Calculated properties

Compound, System, Method, Remark, Infrared intensity per cell for polarization perpendicular to the surface [km/mol]
β-Si3N4(0001) with 6.0 NH2 and 6.0 NH per nm², "band of the antisymmetric N-H stretch of NH2 bonded to Si (one mode per cell) at the reacting site after the step N-H* + HfBr4 → N-HfBr3* + HBr, 1.5 nm² cell", r2SCAN+rVV10, not checked against measurements; the product may have lower forms, 1.4